formula; case; functional; largest F-Ge-N angle [degrees]
gaseous GeF4(NMe3)⁻; doublet, anion of: tetrafluoro(trimethylamine)germanium; ωB97X-D3(BJ); 176